* amorphous In2O3, In atom (bonded to 6 O; 3.94 Å from the defect) at an O vacancy (charge +2; the missing O was bonded to 3 In; nearest metals In at 2.2 Å, In at 2.4 Å, In at 2.6 Å, In at 3.0 Å and In at 3.4 Å): DFT (r2SCAN) (remark: such values missed their lab check, which had only other elements; a learned potential made the glass) ¹¹⁵In C_Q -191 MHz, asymmetry parameter η of the electric field gradient tensor 0.49
* amorphous 4:1:1 indium-gallium-zinc oxide, In atom (bonded to 5 O; to 6 O without the defect; 2.67 Å from the defect) at interstitial H (charge -1; as a hydroxyl; nearest metals In at 2.6 Å, In at 2.7 Å, In at 2.7 Å, In at 2.7 Å and In at 2.7 Å): LAK on r2SCAN geometries (remark: such values missed their lab check, which had only other elements; a learned potential made the glass; the structure isn't a minimum in HSE06; it may ionize in a larger cell; metals trap two of the electrons, and in HSE06 such forms are almost never as stable as charge +1) ¹¹⁵In C_Q 142 MHz
* amorphous In-Zn oxide (In:Zn = 2:1), In atom (bonded to 5 O at 2.06 to 2.30 Å), defect-free, quenched sample 8: r2SCAN with semicore states (remark: such values missed their lab check, which had only other elements; a learned potential made the glass) ¹¹⁵In C_Q -154 MHz
* amorphous 5:1:6 indium-gallium-zinc oxide, In atom (with a share of the trapped electrons; neighbours O at 2.08, 2.16 and 2.19 Å; H at 2.24 Å; nearest metal Zn at 2.56 Å; 1.97 Å from the defect) at an O vacancy with one H 3.7 Å away (charge -1; as H on metal; the missing O was bonded to 2 In and 2 Zn; the metals nearest to the vacant site are Zn at 1.8 Å, In at 2.0 Å, Zn at 2.3 Å, In at 2.7 Å and In at 3.4 Å): HSE06 on r2SCAN geometries (remark: such values missed their lab check, which had only other elements; a learned potential made the glass; it may ionize in a larger cell; metals trap two of the electrons, and in HSE06 such forms are almost never as stable as charge +1) ¹¹⁵In C_Q 272 MHz, asymmetry parameter η of the electric field gradient tensor 0.85
* amorphous 3:1:1 indium-gallium-zinc oxide, In atom (bonded to 6 O; 3.91 Å from the defect) at an O vacancy holding one H (charge +1; as H on metal; the missing O was bonded to 4 In; nearest metals In at 2.1 Å, In at 2.2 Å, In at 2.6 Å, In at 2.6 Å and In at 3.7 Å): LAK on r2SCAN geometries (remark: such values missed their lab check, which had only other elements; a learned potential made the glass; the sign means little, as η is near 1) ¹¹⁵In C_Q 224 MHz
* amorphous 1:2:1 indium-gallium-zinc oxide, In atom (bonded to 5 O; 2.97 Å from the defect) at interstitial H (charge +1; as a hydroxyl; nearest metals In at 2.6 Å, Zn at 2.7 Å, In at 2.8 Å, Zn at 2.9 Å and In at 3.0 Å): DFT (r2SCAN) (remark: such values missed their lab check, which had only other elements; a learned potential made the glass; the sign means little, as η is near 1) ¹¹⁵In C_Q -261 MHz, asymmetry parameter η of the electric field gradient tensor 0.97
* amorphous In-Ga oxide (In:Ga = 2:1), In atom (bonded to 6 O at 2.13 to 2.32 Å), defect-free, quenched sample 5: r2SCAN with semicore states (remark: such values missed their lab check, which had only other elements; a learned potential made the glass) ¹¹⁵In C_Q 291 MHz
* amorphous 1:4:1 indium-gallium-zinc oxide, In atom (bonded to 6 O; 2.63 Å from the defect) at interstitial H (charge +1; as a hydroxyl; nearest metals Zn at 2.5 Å, Ga at 2.6 Å, In at 2.6 Å, Ga at 2.8 Å and Ga at 2.8 Å): DFT (r2SCAN) (remark: such values missed their lab check, which had only other elements; a learned potential made the glass; includes a lasting rearrangement of the glass) ¹¹⁵In C_Q 358 MHz, asymmetry parameter η of the electric field gradient tensor 0.89
* amorphous In-Zn oxide (In:Zn = 5:1), In atom (bonded to 5 O; to 6 O without the defect; 3.30 Å from the defect) at interstitial H (charge -1; as H on metal; nearest metals Zn at 1.7 Å, In at 2.2 Å, In at 2.4 Å, Zn at 3.1 Å and In at 3.1 Å): HSE06 on r2SCAN geometries (remark: such values missed their lab check, which had only other elements; a learned potential made the glass; usually not the lowest form at this charge; includes a lasting rearrangement of the glass; the sign means little, as η is near 1) ¹¹⁵In C_Q -256 MHz
* amorphous 2:3:1 indium-gallium-zinc oxide, In atom (bonded to 5 O; to 6 O without the defect; 3.01 Å from the defect) at interstitial H (charge -1; as a hydroxyl; nearest metals Ga at 2.3 Å, Ga at 2.4 Å, In at 2.7 Å, In at 2.8 Å and In at 3.0 Å): LAK on r2SCAN geometries (remark: such values missed their lab check, which had only other elements; a learned potential made the glass; metals trap two of the electrons, and in HSE06 such forms are almost never as stable as charge +1; includes a lasting rearrangement of the glass) ¹¹⁵In C_Q 329 MHz
* amorphous In-Ga oxide (In:Ga = 3:1), In atom (with a share of the trapped electrons; neighbours O at 2.04, 2.10, 2.12, 2.24 and 2.37 Å; nearest metal Ga at 3.12 Å; 2.25 Å from the defect) at an O vacancy (charge 0; the missing O was bonded to 2 In and 2 Ga; nearest metals Ga at 1.7 Å, In at 2.3 Å, Ga at 2.4 Å, In at 2.5 Å and Ga at 3.5 Å): HSE06 on r2SCAN geometries (remark: such values missed their lab check, which had only other elements; a learned potential made the glass; the structure isn't a minimum in HSE06; it may ionize in a larger cell) ¹¹⁵In C_Q -308 MHz, asymmetry parameter η of the electric field gradient tensor 0.38
* amorphous 10:1:1 indium-gallium-zinc oxide, In atom (bonded to 5 O; 3.46 Å from the defect) at an O vacancy with one H 2.5 Å away (charge -1; as H on metal; the missing O was bonded to 2 In and 1 Ga; the metals nearest to the vacant site are In at 1.4 Å, Ga at 1.6 Å, In at 2.2 Å, In at 3.2 Å and In at 3.5 Å): LAK on r2SCAN geometries (remark: such values missed their lab check, which had only other elements; a learned potential made the glass; metals trap two of the electrons, and in HSE06 such forms are almost never as stable as charge +1) ¹¹⁵In C_Q 210 MHz